Computed values

Mg4HfSnO8 (space group No. 12) / r2SCAN+rVV10 / formation energy -2.92 eV/atom
SnSi7C8 (space group P3m1) / r²SCAN (remark: doubtful: it includes the strain energy of another functional's geometry) / formation energy -0.14 eV/atom
TiTaC2 (space group R3m) / PET-OMAD-S (machine-learned potential) / formation energy -0.14 eV/atom
KBa2Co3O6 (space group Fmm2) / PBE+U / formation energy -1.87 eV/atom
MgCdZn2S4 (space group No. 6) / GGA-PBEsol / formation energy -0.90 eV/atom
ordered Zr0.5Hf0.5O2 (space group No. 26) / PBE+rVV10L (remark: doubtful: it includes the strain energy of another functional's geometry) / formation energy -3.38 eV/atom
Na2ZnS2 (space group No. 72) / MACE-MPA-0 (machine-learned potential) / formation energy -0.99 eV/atom
Na2AuP (space group No. 63) / GGA-PBE / formation energy -0.49 eV/atom
Fe3PtPd4 (space group No. 123) / MACE-MPA-0 (machine-learned potential) / formation energy -0.09 eV/atom
Pb2TiMoO6 (space group No. 123) / GGA-PBE / formation energy -1.96 eV/atom
SnCdZn4O6 (space group No. 8) / r²SCAN (remark: doubtful: it includes the strain energy of another functional's geometry) / formation energy -1.38 eV/atom
Cd2Zn2SeTe3 (space group R3m) / GGA-PBEsol (remark: doubtful: it includes the strain energy of another functional's geometry) / formation energy -0.41 eV/atom
Zn6S2Se3Te (space group No. 156) / r²SCAN / formation energy -0.81 eV/atom
ordered Ga1.5Al0.5O3 (space group No. 8) / MACE-MPA-0 (machine-learned potential) / formation energy -2.29 eV/atom
InGaSeTe (space group P63mc) / r2SCAN+D3(BJ) / formation energy -0.47 eV/atom
NaLiTe2 (space group P3m1) / r²SCAN / formation energy -0.81 eV/atom